Computed values

## rhombohedral Pb₂SeBr₂ (space group R3̄m)
HISS results
calculated energy band gap: 2.19 eV

## trigonal Zn₃SSe₂ (space group P3m1)
DFT-PBEsol results
calculated energy band gap: 1.35 eV

## CaO2 (space group Cmcm), +3% biaxial strain in the (001) plane, other dimensions held
HSEsol results
calculated energy band gap: 4.27 eV

## rhombohedral SnB₂TiS₆ (space group R3̄), under biaxial strain of +0.5% in the (0001) plane
hybrid DFT (HSE06) results
calculated energy band gap: 1.03 eV

## tetragonal yttrium niobate (space group I4₁/amd)
hybrid DFT (HSE06) results
calculated energy band gap: 5.69 eV
measured: YNbO4 (C2/c): optical gap = 4.3 eV (luminescence excitation spectrum)

## cubic TiRu₂ (space group Fd3̄m), same cell size and shape as TiCo₂
DFT-PBEsol results
calculated energy band gap: 0.00 eV

## monoclinic Cu₂ZnGeTe₃S (space group Cm), under uniaxial strain of +3.6% in the [010] direction, other dimensions fixed
sX-LDA results
calculated energy band gap: 0.32 eV

## tetragonal CaAgCuSi₂ (space group I4̄m2), under an applied pressure of 6 GPa
hybrid DFT (HSE06) results
calculated energy band gap: 0.00 eV

## CaBiS2Br (space group C2/m)
HSE06+D3(BJ) results
calculated energy band gap: 2.79 eV

## PtSSe (space group P3m1), at 4 GPa
BEEF-vdW results
calculated energy band gap: 0.00 eV

## rhombohedral In₂Al₅As₄P₃ (space group R3m)
SCAN+rVV10 results
calculated energy band gap: 1.19 eV

## SrMg2Ti2O7 (space group Imm2)
AM05+U results
remark: doubtful
calculated energy band gap: 2.05 eV

## hexagonal Ti₃Ir₂CoAl₃ (space group P6̄2m)
r²SCAN+SOC results
calculated energy band gap: 0.00 eV

## tetragonal CuHg₂BS₄ (space group I4̄), under uniaxial strain of +1.5% in the [100] direction, other dimensions fixed
HSE12s results
calculated energy band gap: 1.32 eV

## triclinic MgCdSeS (space group P1)
HISS results
calculated energy band gap: 2.90 eV

## fct CoPt, under uniaxial strain of +2.4% in the [110] direction, other dimensions fixed
hybrid DFT (HSE06) results
calculated energy band gap: 0.00 eV
measured: unstrained CoPt (phase not stated): band gap = 0 eV (metallic, no gap)

## tetragonal Sn₃Si₅ (space group I4̄2m)
hybrid DFT (HSE06) results
calculated energy band gap: 1.02 eV

## ZnHfF6 (space group Fm-3m)
DFT-PBEsol results
calculated energy band gap: 6.18 eV

## trigonal Cd₂ZrN₂ (space group P3̄m1)
hybrid DFT (HSE06) results
calculated energy band gap: 0.00 eV

## tetragonal NaCuC₂ (space group P4/mmm), under biaxial strain of -1% in the (110) plane
hybrid DFT (HSE06) results
calculated energy band gap: 1.98 eV

## monoclinic PtTeF₂ (space group P2₁/m)
GW (G0W0@PBE) results
calculated energy band gap: 1.63 eV

## monoclinic Cu₂Te₂S (space group C2/m), same cell size and shape as Ag₂Te₂S
HISS+SOC results
calculated energy band gap: 0.00 eV

## orthorhombic VGa (space group Cmmm)
N12-SX results
calculated energy band gap: 0.00 eV
measured: VGa (phase not stated): band gap = 0 eV (a metal, no gap)

## rhombohedral NaAlSnPbO₆ (space group R3)
TASK results
calculated energy band gap: 1.92 eV

## rhombohedral Cd₃Hg₂S₅ (space group R3m), under uniaxial strain of -1% in the [0001] direction
r²SCAN+D3(BJ) results
calculated energy band gap: 0.59 eV

## HfTi3CN3 (space group Pm-3m)
hybrid DFT (HSE06) results
calculated energy band gap: 0.00 eV

## orthorhombic Mg₃MoP₄ (space group Pmn2₁), under uniaxial strain of -1% in the [100] direction
LAK results
calculated energy band gap: 1.06 eV

## orthorhombic ditungsten carbide (space group Pnnm)
hybrid DFT (HSE06) results
calculated energy band gap: 0.00 eV
measured: W2C (hexagonal): band gap = 0 eV (a metal, no gap)

## VTiSi (space group P4/nmm)
WC results
calculated energy band gap: 0.00 eV

## orthorhombic V₄CrMo₃ (space group Fmmm)
hybrid DFT (HSE06) results
calculated energy band gap: 0.00 eV

## NaTlInNbTe4 (space group I222)
hybrid DFT (HSE06) results
calculated energy band gap: 1.54 eV

## cubic barium (space group Im3̄m), under biaxial strain of +3% in the (001) plane
hybrid DFT (HSE06) results
calculated energy band gap: 0.00 eV
measured: unstrained Ba (bcc, Im-3m): band gap = 0 eV (a metal, no gap)